First-principles data

YCuS2 (Pnma), F on S's site, site 4c at 0.3 0.25 0.26 by r²SCAN with HSE06 band edges (remark: further charges may be stable) -> (+1/−1) thermodynamic transition level above the valence band edge 2.35 eV, (+1/−1) thermodynamic transition level below the conduction band edge 0.32 eV
Cs3B6H12Se4Br (P63mc), Br vacancy by DD-RSH-CAM (remark: further charges may be stable) -> (+1/0) thermodynamic transition level above the valence band edge 5.22 eV, (+1/0) thermodynamic transition level below the conduction band edge 1.91 eV
Hg4BeSe5 (I-4), Hg_i by DD-RSH-CAM (remark: further charges may be stable) -> (+2/+1) thermodynamic transition level above the valence band edge 0.77 eV, (+2/+1) thermodynamic transition level below the conduction band edge 0.00 eV, (+1/0) thermodynamic transition level above the valence band edge 0.77 eV, (+1/0) thermodynamic transition level below the conduction band edge 0.00 eV
Ru3Al2Si3 (P-1), Mg_Al, Wyckoff site 2i, x = 0.05, y = 0.64, z = 0.27 by r²SCAN with HSE06 band edges -> (0/−1) thermodynamic transition level above the valence band edge 0.00 eV, (0/−1) thermodynamic transition level below the conduction band edge 0.60 eV
FeSe2 (Pa-3), H_i by r²SCAN with HSE06 band edges -> (+1/0) thermodynamic transition level above the valence band edge 1.57 eV, (+1/0) thermodynamic transition level below the conduction band edge 0.01 eV
HgCd2S3 (Cc), N on S's site, site 4a at 0.37 0.25 0.63 by HSE06 -> (+3/+2) thermodynamic transition level above the valence band edge 0.35 eV, (+3/+2) thermodynamic transition level below the conduction band edge 1.17 eV
open-framework Si (Si24), Sb_Si, 8f site at (0, 0.24, 0.05) by HSE06 -> (+1/0) thermodynamic transition level above the valence band edge 1.00 eV, (+1/0) thermodynamic transition level below the conduction band edge 0.03 eV; vs experiment: Si (Fd-3m): defect level above the valence band 1.07 eV (for Sb, donor), defect level below the conduction band 39 meV (for Sb, donor ground state)
CaC2O4 (Pmna), F_O, site multiplicity 4, Wyckoff letter h, frac. coords 0 0.47 0.18 by HSE06 -> (+1/0) thermodynamic transition level above the valence band edge 2.81 eV, (+1/0) thermodynamic transition level below the conduction band edge 2.12 eV